Task: estimate the harmonic transition-state theory on r²SCAN+rVV10//rev-vdW-DF2 result for the reaction CCCC* → 2 C2* on Si-terminated MnP-type RhSi(011) (axes b < a < c) (remark: the same calculation in rev-vdW-DF2 missed its lab check on barriers).
Answer: base-10 logarithm of the forward reaction rate constant in s⁻¹ at 200 °C -10.7, base-10 logarithm of the forward reaction rate constant in s⁻¹ at 300 °C -6.7, base-10 logarithm of the forward reaction rate constant in s⁻¹ at 400 °C -3.8 and common logarithm of the rate constant of the back reaction in s⁻¹ per site, at 300 °C and unit coverages -1.3

Q: What does RPBE on r²SCAN geometries give for slip by 1/3[-1-123] on (11-22) in Hf [P63/mmc] (remark: not checked against measurements)?
A: The unstable stacking fault energy γ$_{usf}$ with in-plane relaxation also allowed is 893 mJ/m².

Task: estimate the scalar-relativistic PBE0 result for the Se–Cs pair (neutral atoms, isolated) (lowest state found, E(AB) − E(A) − E(B)) (remark: not checked against measurements).
Answer: interatomic potential at 0.7 Å 917.6 eV, interatomic potential at 0.8 Å 558.3 eV, interatomic potential at 0.9 Å 351.1 eV, interatomic potential at 1 Å 230.5 eV, interatomic potential at 1.1 Å 156.0 eV and interatomic potential at 1.2 Å 107.2 eV

Q: What does a collision-limit estimate on ωB97M(2)//PBE0-D3(BJ) give for the gas-phase reaction TaCl4I → TaCl3I + Cl (remark: not checked against measurements)?
A: The log₁₀ of the upper-bound high-pressure-limit rate coefficient in s⁻¹ at 200 °C is -20.7, the log₁₀ of the upper-bound high-pressure-limit rate coefficient in s⁻¹ at 300 °C is -14.1 and the log₁₀ of the upper-bound high-pressure-limit rate coefficient in s⁻¹ at 400 °C is -9.4.

Q: What does PW6B95-D3(BJ)//ωB97X-D3(BJ) give for the gas-phase reaction Hf(CH3O)3Cp + HOSiH2OSiH2OH → Hf(OSiH2OSiH2OH)(CH3O)3 + CpH (path: direct proton transfer from the second OH; second reactant: a molecular model of a pair of neighbouring silanols; surface modeled: silica) (remark: not checked against measurements)?
A: The enthalpy of the singlet transition state for step 2 of 2 relative to the separated reactants at 298 K is -10.9 kJ mol⁻¹.

Task: estimate the HISS result for interstitial H near the interface of pseudomorphic Si0.75Ge0.25 on Si(001) (4.1 Å into the Si from interface 1, bonded to 2 Si at charge +1, bonded to 1 Si at charge -1, Fermi level at the VBM of Si0.75Ge0.25, against H2 molecules) (remark: one site in one model; not checked against measurements).
Answer: E$_{form}$(q = 0) 1.86 eV and E$_{form}$(q = -1) 2.51 eV

Task: estimate the ωB97M-V/SMD//B3LYP-D4 result for the second intermediate in the cleavage of the Si–Ge bond of the SiGe cluster model Si(GeH$_{3}$)F$_{2}$-GeH$_{3}$ by OH⁻ in aqueous solution (3 further explicit waters, etchant at 1 mol/L, associative path; at this point: with the bond broken and a new group on the center).
Answer: net atomic charge of the silicon centre from intrinsic atomic orbitals 1.67 e, IAO-derived partial atomic charge on the Ge being displaced -0.40 e and Wiberg index of the Si–O bond just formed 0.84

Q: What does rev-vdW-DF2//r²SCAN+rVV10 give for the etch step (*O)Si(CH3)3 + HCl(g) → *OH + SiCl(CH3)3(g) (HCl breaking the last Si-O back bond) on (101) surface of α-cristobalite SiO$_{2}$ with a single-silanol density of 4.9 nm⁻² (simulation cell of 1.63 nm²) (remark: not checked against measurements)?
A: The E$_{ads}$ of the reactant (negative if bound) is -0.23 eV, the reaction energy from separated reactants to separated products is 0.22 eV, the adsorbed product complex energy with respect to the isolated reactants is -0.26 eV and the E$_{des}$ of the gaseous product is 0.48 eV.

Q: What does LAK with a full core hole on r²SCAN geometries give for an O atom (of a hydroxyl; neighbours Zn at 1.98 Å (which has 4 O), In at 2.06 Å (5 O); H at 0.985 Å; 0.99 Å from the defect) at interstitial H (charge +1; as a hydroxyl; nearest metals Zn at 2.3 Å, Ga at 2.5 Å, Zn at 2.5 Å, In at 2.6 Å and Zn at 2.9 Å) in amorphous 1:1:4 indium-gallium-zinc oxide (1 eV line broadening, absolute energy scale set by the measured peak of ZnO) (remark: such values missed their lab check; a learned potential made the glass; includes a lasting rearrangement of the glass)?
A: The E$_{onset}$ (O K-edge, σ = 0.25 Mb) is 532.94 eV, the centre of gravity of the oxygen K-edge X-ray absorption spectrum over 528–548 eV is 539.42 eV, the O K-edge XAS peak position (1st of 2 peaks) is 535.5 eV and the absorption peak position E$_{peak}$ at the O K edge (peak 2 of 2) is 539.8 eV.

Q: What does DFT-HSE06 give for wurtzite Ga0.75Sc0.25N with La on 16.7% of the cation sites (stress-free, one quasi-random Ga28Sc12La8N48 cell) (remark: not checked against measurements)?
A: The cell parameter a is 3.420 Å and the lattice parameter c is 5.326 Å.

Q: What does RPBE//rev-vdW-DF2 give for AlH$_{2}$I* dissociation to AlH$_{2}$* + I* on the (110) face of the γ phase of TiAl, Al-terminated?
A: The transition-state level on the energy profile, with the gas-phase reactant as zero is -1.29 eV.

Q: What does HSE06 + Boltzmann transport with a constant relaxation time give for Ni5Al3 [Cmmm] (r2SCAN structure, axes c < a < b) (remark: the same calculation in r2SCAN missed its lab check on Hall coefficients for a constant mean free path)?
A: The ordinary R$_{H}$ (B ∥ a, B → 0, 295 K) is -0.391 ×10⁻¹⁰ m³/C, the ordinary Hall coefficient for B ∥ b and ω$_{cτ}$ ≪ 1 at 295 K (R$_{H}$ < 0 for electrons) is -2.50 ×10⁻¹⁰ m³/C, the ordinary part of the weak-field Hall coefficient at 295 K for H//c (R$_{H}$ < 0 if electron-like) is -0.390 ×10⁻¹⁰ m³/C and the direction-averaged initial slope dρ_H/dB of the ordinary Hall resistivity at 295 K (negative if electron-like) is -1.09 ×10⁻¹⁰ m³/C.